amorphous mixed oxide of indium, gallium and zinc in the atomic proportions 1:4:1, O vacancy holding one H (charge 0; as H on metal; the missing O was bonded to 2 Ga and 1 Zn; nearest metals Ga at 1.8 Å, Ga at 1.9 Å, Zn at 2.1 Å, Zn at 3.5 Å and In at 3.7 Å) | HSE06 (remark: not checked against measurements; a learned potential made the glass; it may ionize in a larger cell) | ΔE vs. the mean of the q+1 and q−1 charge states (state q never stable if ΔE > 0): 0.29 eV